Simulation summary

| formula | symmetry | system | functional | remark | result |
|---|---|---|---|---|---|
| bare Cu(111) | - | N atom (bonded to 3 C and Al) of intact adsorbed AlH3(NEtMe2), coverage 1.14 per nm² | r2SCAN on r2SCAN+rVV10 geometries | at best metastable, as a reacted form is lower | Bader effective charge of nitrogen in the ground state -1.27 e |
| bare RuAl(110) | - | ordered monolayer of the thiol C12H26S (R-SH → RS* + ½ H2, R = dodecyl), 3.99 molecules per nm², 1 per cell | r2SCAN+rVV10 on rev-vdW-DF2 geometries | not checked against measurements; r2SCAN+rVV10's magnetism here may be an artefact | ΔE_rxn per molecule (vs uncoated surface + gas, negative if favourable) -3.27 eV; substrate workfunction (WF) before SAM deposition 4.81 eV |
| Ge(100)-(2×1), with one OH and one H on each dimer, and every OH on the same side of the row | - | reaction O-H* + TiCl4 → O-TiCl3* + HCl (first ligand exchange), 1.28 nm² cell | transition-state theory on r2SCAN+rVV10 | this method missed its lab check on barriers | log₁₀ of the rate of crossing the barrier from the gas, per free site, in s⁻¹, at p = 1 Torr and T = 400 °C 4.4; log10 of the surface reaction rate constant in s⁻¹, starting from the adsorbed state, at 100 °C 4.3; log10 of the surface reaction rate constant in s⁻¹, starting from the adsorbed state, at 200 °C 6.0; log10 of the surface reaction rate constant in s⁻¹, starting from the adsorbed state, at 300 °C 7.2; log10 of the surface reaction rate constant in s⁻¹, starting from the adsorbed state, at 400 °C 8.0 |
| amorphous mixed oxide of indium, gallium and zinc in the atomic proportions 2:1:2 | - | O atom (neighbours Ga at 1.89 Å (which has 4 O), Zn at 1.97 Å (4 O), Zn at 2.01 Å (4 O), In at 2.25 Å (6 O); 3.89 Å from the defect) at an O vacancy (charge +2; the missing O was bonded to 1 In, 1 Ga and 1 Zn; nearest metals Zn at 2.7 Å, Zn at 2.7 Å, Ga at 2.8 Å, In at 3.1 Å and Ga at 3.6 Å) | LAK with a full core hole on r2SCAN geometries | such values missed their lab check; a learned potential made the glass; includes a lasting rearrangement of the glass | shift in the O K-edge absorption threshold with respect to the same atom without the defect 0.97 eV; O K-edge XAS centroid shift vs. the same atom in the defect-free structure 0.17 eV |
| HfZrO4 | Pc | F on O's site next to Y on Hf's site, polar orthorhombic phase, Hf and Zr in alternate (001) planes, charge -1, spin 1/2, on the O site with 1 Hf and 2 Zr at a mean 2.11 Å, about C1 symmetry, nucleus: Hf with 7 O at 2.05 to 2.25 Å, 3.23 Å from the atom with the most spin | DD-PBE0 on HSE06 geometries | hardly checked against measurements for such a metal; this charge is never the stable one; the isotropic part lacks core polarization | ¹⁷⁷Hf Fermi contact hyperfine interaction -7.52 MHz; ¹⁷⁷Hf anisotropic hyperfine parameter b (A∥ = a + 2b) 3.31 MHz |
| second intermediate in the aqueous cleavage of the Si-O bond of Si(NH2)2(OH)-OSiH3 (a cluster model of silicon oxynitride) by H3PO4 with H3O⁺ | - | 3 further explicit waters, etchant at 1 mol/L, its parts already together, associative path; at this point: adduct | ωB97M-V/SMD//B3LYP-D4 | - | WBI of the Si–O bond to the leaving group 0.71; central Si atomic charge (IAO) 1.83 e; leaving O atom charge (IAO) -1.01 e |
| cubic BAs | F-43m | interstitial W, neutral | r2SCAN | rough, as a distortion around the defect is nearly unstable | W self-force constant (same in all directions) 29.2 eV/Å² |
| adsorbate-free TiN(100) | - | reaction AlMe2* → AlMe* + Me* (further dissociation; following AlMe3 → AlMe2* + Me*; the grafted Al is bonded to one N of the surface), 1.16 nm² supercell | r2SCAN+rVV10 | its electronic state is in doubt; the saddle may be that of another motion | net Bader charge of the reacting Ti atom at the saddle point 1.96 e; net Bader charge of the reacting Al atom at the saddle point 1.17 e; net Bader charge of the reacting C atom at the saddle point -0.41 e |
| hydroxylated In2O3 (bixbyite) (111), 3.4 bridging OH/nm^2 | - | reaction O-H* + SiH2(NEt2)2 → O-SiH2(NEt2)* + HNEt2 (first ligand exchange), 1.78 nm² supercell | r2SCAN+rVV10 | - | product-state bond length of the newly formed Si–O bond 1.58 Å |
| gallium vacancy near the interface of SiO2 with the two polar faces of Al0.25Ga0.75N | - | d = 3.9 Å from interface 2 into Al0.25Ga0.75N, (000-1) N-face of Al0.25Ga0.75N abutting SiO2, NN: 4 N | TASK | one site in one model; a metastable level in HSE06; a broken-symmetry spin state; the same calculation in HSE06 missed its lab check | E(+1/0) − EV, with EV of Al0.25Ga0.75N 0.30 eV |
| glassy Hf2Si2O5N2 | - | reaction Si-N + HCl → Si-Cl + H-N of one molecule with one Si-N bond, at one 1.75 Å bond picked for a low transition state, with the attacked Si bonded to 2 O and 2 N, and the leaving N to 3 Si at angles of 110° and 120° to the bond, in the product | r2SCAN+rVV10 | a learned potential made the glass; other bonds change too; the attacked bond doesn't fully break | Bader charge on the attacked Si atom 3.08 e; Bader charge on the leaving N atom -2.00 e; Bader charge on the Cl atom of the molecule -0.70 e; q_Bader(transferred H) 0.48 e |
| hydroxylated α-Al2O3(0001) surface bearing 15.3 bridging OH per nm² | - | reaction O-H* + (O)2Zr(NMe2)2* → (O)3Zr(NMe2)* + HNMe2 (later ligand exchange; following O-H* + Zr(NMe2)4 → O-Zr(NMe2)3* + HNMe2 and then O-H* + O-Zr(NMe2)3* → (O)2Zr(NMe2)2* + HNMe2; the grafted Zr is bonded to two O and one OH of the surface), cell area 1.37 nm² | r2SCAN+rVV10 | this method missed its lab check on barriers | activation energy Ea 0.08 eV; reverse activation energy relative to the adsorbed products 0.98 eV; overall Ea (max. rise from any state to a later state, incl. desorption) 1.02 eV |
| GaInO4Zn | R3m | Sb on the Zn site (Sb(Zn)), ordered supercell, q = +2, 1 unpaired e⁻, free carriers excluded as phonon scatterers, 1×10²⁰ defects/cm³, averaged over all directions | HSE06 (partly with r2SCAN force constants) + T-matrix and Boltzmann transport | the same calculation in r2SCAN missed its lab check on dopants that give free carriers; the defect's scattering is probably a little low; leaves out scattering by the defect's spin or reorientation; the real, disordered material conducts heat much less well | 200 K lattice thermal conductivity 17.7 W m-1 K-1; 400 K lattice thermal conductivity 9.87 W m-1 K-1; 600 K lattice thermal conductivity 7.06 W m-1 K-1 |
| capacitor stack at 0 V (film: wurtzite Zn0.67Mg0.33O (0001), both electrodes: N-terminated MoN (0001)) | - | 8 cation layers thick, ordered alloy with zigzag minority-cation chains, NiAs-type MoN strained to match the film, abrupt interfaces, single domain | r2SCAN+rVV10 | not checked against measurements; an electrode reconstructed; carriers spilled into the film in r2SCAN+rVV10, so barriers and fields reflect a pinned band edge, not the interface | normal component of the electric field within the film (negative if directed against the polarisation) -2.8 MV/cm |
| AlNi | Pm-3m | argon atoms randomly occupying aluminum lattice sites, 6% of Al sites, equivalent to 2.8 per 100 total lattice sites | PBEsol | many defects may have changed form on relaxing | minimum interatomic distance r_min for Ar-Ar pairs 2.63 Å; closest Ar···Al contact 2.60 Å; closest Ar···Ni contact 2.27 Å; minimum interatomic distance r_min for Al-Al pairs 2.66 Å; closest Al···Ni contact 2.23 Å; minimum interatomic distance r_min for Ni-Ni pairs 2.46 Å |
| wurtzite OZn | P6_3mc | N-Si pair (N(O)–Si(Zn)), charge +1, Cs symmetry, atom: the defect's N, with 1 Si and 3 Zn as neighbours | r2SCAN | - | on-site force constant along the stiffest axis (all other atoms fixed) 33.7 eV/Å²; on-site force constant along the intermediate principal axis (all other atoms fixed) 14.6 eV/Å²; smallest eigenvalue of the on-site force-constant matrix with all other atoms held fixed 14.4 eV/Å² |
| inward oxygen diffusion at NbSi2(10-12) (Si-terminated) | - | oxygen at 1.0 atoms per nm², moving from its lowest energy minimum at depths up to 2.15 Å to its lowest at depths of 2.15 to 4.3 Å | r2SCAN+rVV10 on rescaled rev-vdW-DF2 geometries | not checked against measurements; a lower route may have been missed; not the effective barrier, as the route passes a lower minimum that would trap the atom | transition-state energy relative to the initial state, excluding zero-point energy 1.47 eV |
| gas-phase abstraction Al(CH3CH(CH3)O)(CH3)2 + CF3 → Al(CH3C(CH3)O)(CH3)2 + CHF3 | - | - | transition-state theory with Eckart tunneling on ωB97M-V//ωB97X-D3(BJ) | - | common logarithm of the high-pressure limiting rate coefficient in cm³ molecule⁻¹ s⁻¹ at 100 °C -16.1; common logarithm of the high-pressure limiting rate coefficient in cm³ molecule⁻¹ s⁻¹ at 200 °C -15.9; common logarithm of the high-pressure limiting rate coefficient in cm³ molecule⁻¹ s⁻¹ at 300 °C -15.7; common logarithm of the high-pressure limiting rate coefficient in cm³ molecule⁻¹ s⁻¹ at 400 °C -15.5 |
| the aqueous cleavage of the Si-C bond of SiF3-CH2NH2 (a cluster model of a low-k film, as made or after a plasma) by F⁻ | - | 3 further explicit waters, etchant at 1 mol/L, associative path | ωB97M-V/SMD//B3LYP-D4 | this method missed its lab check; no saddle was found, so a constrained structure stands in for it | electronic energy ΔE of transition state 1 (hydrogen transfer and Si–O bond formation) referenced to the free reactants -25.4 kJ/mol |
| a-InGaO (In:Ga = 1:5) | - | Ga atom (bonded to 4 O; 3.64 Å from the defect) at an O vacancy holding one H (charge +1; as H on metal; the missing O was bonded to 1 In and 2 Ga; nearest metals Ga at 1.6 Å, Ga at 2.0 Å, In at 2.5 Å, Ga at 3.3 Å and Ga at 3.6 Å) | r2SCAN | such values missed their lab check; a learned potential made the glass; the sign means little, as η is near 1 | nuclear quadrupole coupling constant C_Q of ⁷¹Ga -11.0 MHz; asymmetry ηQ of the quadrupole coupling tensor 0.91 |
| rearranged form of amorphous Si3N4 with NH2 and NH | - | one impact of a neutral 25 eV O atom, incident along the normal, on a line that passes 1.12 Å from N 4.2 Å below the top and 0.41 Å from Si 5.2 Å below the top, slab at 0 K | r2SCAN | not checked against measurements; one trajectory, not a mean; a learned potential made the glass | energy of the relaxed slab containing the O, plus the ejecta at rest, minus that of the untouched slab and the free projectile -1.55 eV |
| hydroxylated (101) face of α-cristobalite SiO2 with 4.9 OH nm⁻² present as single silanols | - | band of the Si-O stretch of OH bonded to Si (mixed with the bend of OH bonded to Si; motion of the slab's own bonds; the higher in wavenumber of 2 such; 3 modes per cell) at the reacting site after the step O-H* + HfCp2Me2 → O-Hf(C5H5)2Me* + CH4, 1.6 nm² surface cell | PBEsol | the product may have lower forms | mean bond length ⟨r⟩ of the stretching bonds 1.632 Å |
| Ge-Si bond breaking by OH⁻(aq) in SiGe modeled as a GeH(SiH3)F-SiH3 cluster | - | microsolvated by 3 extra waters, 1 mol/L etchant, associative route | LC-ωPBE-D3(BJ)/SMD//B3LYP-D4 | this method missed its lab check; ωB97M-V's barriers for Ge and SiGe are far above those from measured etch rates | ΔG‡ at 25 °C (maximum rise in G from the reactants or any prior minimum) 124.4 kJ/mol; decadic logarithm of the Eyring–Polanyi rate per bond in s⁻¹ at 25 °C with etchant at 1 mol dm⁻³ -9.0 |
| AlRh | Pm-3m | vacancy-assisted Sn migration, Al sublattice, paired with V_Al, rich limits at the elemental references or the onset of spontaneous vacancy formation, other compounds not considered | optB86b-vdW on r2SCAN geometries | the same calculation in r2SCAN missed its lab check; diffusion in real samples may be far faster | activation energy for diffusion including vacancy formation in the rhodium-rich limit 1.69 eV; activation energy for diffusion including vacancy formation in the aluminum-rich limit 3.42 eV |